Calculated properties

We ran r²SCAN-D4//ωB97X-D3(BJ) on PtF6 + HI → PtF5I + HF (gas-phase protonolysis) (remark: the same calculation in ωB97M-V missed its lab check on activation energies; one step's saddle wasn't found in DFT; strong spin-orbit coupling is left out) and found that its transition-state enthalpy at 298 K (relative to the separated reactants, triplet path, step 2 of 2) is -73.1 kJ/mol.

We ran r²SCAN+rVV10 on the short-circuited W(110)/Pca2_1-Hf0.5Zr0.5O2(001)/W(110) heterostructure (8 cation planes thick, ordered alloy, bcc W strained to fit the film, abrupt single-domain model, polarization counted from cubic fluorite, with Mo in place of all the outermost cations and 1 O added for each outermost cation at its top interface, polarized toward the top interface) (remark: not checked against measurements) and found that its shift of the top interface's electron barrier from the stoichiometric interface's is 0.18 eV.

We ran rev-vdW-DF2//r²SCAN+rVV10 on the etch step (*Ge)SiF3 + HF(g) + H2O(g) → *GeH + H2O(g) + SiF4(g) (HF breaking the last Si-Ge back bond, with H2O as the proton's relay) on H/Ge(111) at a coverage of one H on every top-layer Ge atom (periodic slab with a lateral area of 1.25 nm²) (remark: not checked against measurements) and found that its co-adsorption energy of both molecules before reaction (negative if bound) is -0.75 eV.

We ran HSE06 on a V_N carrying 2 extra H atoms near the Si3N4 interface with the polar faces of GaN (Si3N4/GaN interface #1 (Ga-polar, (0001)), 1.5 Å on the amorphous Si3N4 side) (remark: one site in one model; the defect moves or rebonds away from this site; the passivant doesn't stay bonded at the defect; not checked against measurements) and found that its binding energy (positive if bound) relative to 2 free H atoms (Fermi level at the VBM of GaN) is 7.91 eV.